DFT results

LDA gives a sheet of InGaSe2 (Cm) (2 layers) an E_vac − E_CBM of 4.6 eV. optB88-vdW predicts that NiRu3Si8 (Pm-3m) has a theoretical electronic band gap of 0.0 eV. GGA-PBE gives a (11-20)-oriented surface of rhombohedral GaAlSb2 (gallium aluminum antimonide) (R3m) (film 13.0 angstroms in thickness) an ionization potential (IP) of 4.6 eV. MACE-MPA-0+D3(BJ) (machine-learned potential) gives rhombohedral InAl2GaO6 (indium aluminum gallium oxide) (R3) an atomic volume of 10 Å3/atom. PBE+D3(BJ) gives monoclinic Zr2SSe2Te (Pm) a formation energy from the elements of -1.3 eV per atom. GGA-PBEsol predicts that a monoclinic Al6P3Sb2As(1 0 0) slab (C2) (film 18.4 angstroms in thickness) has a theoretical minimum vertical band gap of 0.704 eV. PET-OMAD-S (machine-learned potential) gives a MnP-type PtSi(0 0 1) slab (film 5.9 angstroms in thickness) a γ_surf of 1.6 J/m2. GGA-PBEsol predicts that neutral antisite Co on the Al sublattice (CoAl) (site 1 of 3) in tetragonal Al3FeCo2Ni2 intermetallic (I4mm) (supercell size: 32 atoms) has a mean radial displacement of the defect's first coordination shell (positive outward) of -0.014 Å and a maximum host-atom displacement of 0.082 Å. r²SCAN predicts that neutral antisite Hf on the Zr sublattice (HfZr) in tetragonal HfZr2TiO8 (hafnium zirconium titanium oxide) (I-42m) (24-atom supercell, referenced to the pure elements) (remark: doubtful: it includes the strain energy of another functional's geometry) has an E_f of -0.1 eV. GGA-PBEsol predicts that a (001) thin film of NiO (nickel oxide) (thickness of about 8 Å, with substitution of the outermost Ni by Mg) has an average DOS within approximately ±0.2 eV of the Fermi level of 0.182 states/eV per atom, a spin polarization around the Fermi energy of -4.53 % and a highest spin moment of any atom of 1.460 Bohr magnetons. GGA-PBEsol gives an orthorhombic perovskite SrZrO3(0 0 1) slab (Pnma) (film 8.6 angstroms in thickness) an ionization potential (IP) of 5.8 eV. mBJ gives rhombohedral Zn2SnGeO6 (R3) a theoretical width of the largest electronic gap close to EF of 2.598 eV and a theoretical E_LUMO − E_HOMO of 2.598 eV. GGA-PBEsol gives a N atom occupying an O lattice site (NO) (site 1 of 3) in orthorhombic Ta2O5 (tantalum oxide) (Pbam) (substituted fraction x = 1/20) a lattice constant a of 5.721 Å, a b of 11.97 Å, a c of 3.584 Å, an average distance from the dopant site to its 2 nearest neighbors of 1.987 Å and a relative change in mean atomic volume of 0.739 %. GGA-PBE predicts that a Pb atom occupying a Cu lattice site (PbCu) in tetragonal NaCuSe (sodium copper selenide) (P4/nmm) (substituted fraction x = 1/8) (remark: doubtful: it includes the strain energy of another functional's geometry) has a substitution energy of 1.7 eV. PET-OMat-S (machine-learned potential) predicts that orthorhombic Y2Sc3Al3N8 (yttrium scandium aluminum nitride) (Pmm2) has a formation energy from the elements of -1.5 eV per atom. PW91 predicts that Lu substituting for Y in La3Y (P63/mmc) (1 in 6) has an average DOS within approximately ±0.4 eV of the Fermi level of 1.772 states/eV per atom. Stillinger-Weber (force field) predicts that a rhombohedral Cd2SSe(11-20) slab (R3m) (film 8.4 angstroms in thickness) has a γ_surf of 0.8 J/m2. GGA-PBEsol gives a (10-10)-oriented surface of hexagonal SnGe (tin germanide) (P63mc) (3.7 Å thick hydrogen-passivated film) a slab thickness between the outermost non-H nuclei of 1.196 Å and a minimum pair distance r_min (H atoms omitted) of 2.612 Å. PET-OMat-S (machine-learned potential) predicts that a (1 1 0)-oriented surface of tetragonal AlCu intermetallic (P4/mmm) (film 7.9 angstroms in thickness) has a γ_surf of 1.2 J/m2. r²SCAN predicts that a (1 0 0)-oriented surface of tetragonal V3B2 (vanadium boride) (P4/mbm) (film 5.7 angstroms in thickness) has an average DOS within approximately ±0.2 eV of the Fermi level of 0.832 states/eV per atom. MACE-MPA-0 (machine-learned potential) gives InAl3C3 (P-6m2) a formation energy from the elements of 0.3 eV per atom. GGA-PBE gives a (11-20) thin film of GeTe (thickness of about 13 Å, with substitution of the outermost Ge by Cd) a theoretical electronic band gap of 0.5 eV. LDA gives orthorhombic Mo5B2Si (Fmmm) an average DOS within approximately ±0.4 eV of the Fermi level of 0.612 states/eV per atom. LDA predicts that tetragonal BaGaO2F (P4/mmm) has a G_Hill of 88.90 GPa, a Young's modulus E in the Hill approximation of 223.3 GPa, an elastic modulus C11 of 266.8 GPa, an elastic modulus C12 of 137.7 GPa, an elastic modulus C13 of 87.25 GPa and an elastic modulus C33 of 228.1 GPa. HSE06@PBE predicts that the (010) surface of HfZrO4 (P21/m) (7.2 Å film) has an ionization potential (IP) of 7.2 eV. PBE0@PBE gives a (0 1 0)-oriented surface of orthorhombic Na2Te (sodium telluride) (Pnma) (film 9.6 angstroms in thickness) a theoretical electronic band gap of 3.0 eV. rev-vdW-DF2 gives a sheet of FeCl2 (R-3m) (4 layers) an energy of cleavage of 0.2 J/m2. HSEsol predicts that Ta substituting for Mo in a sheet of MoSSe (1 in 12) (remark: doubtful) has an ionization potential (IP) of 5.7 eV. PET-OMat-S (machine-learned potential) gives an orthorhombic TiGeSi(0 1 0) slab (Fdd2) (film 4.3 angstroms in thickness) a γ_surf of 1.4 J/m2. LDA gives trigonal Pd3PtTe4 (palladium platinum telluride) (P-3m1) (remark: doubtful: it includes the strain energy of another functional's geometry) a formation energy from the elements of -0.3 eV per atom. HSE06@PBE gives a Bi atom occupying a Mg lattice site (BiMg) in perovskite KMgF3 (Pm-3m) (dopant: Bi, 25%) a net spin magnetization integrated over the cell of 1 Bohr magnetons and a highest spin moment of any atom of 0.293 Bohr magnetons. GGA-PBEsol gives Sc substituting for Zr in ZrGa3 (I4/mmm) (1 in 9) an average DOS within approximately ±0.4 eV of the Fermi level of 0.313 states/eV per atom.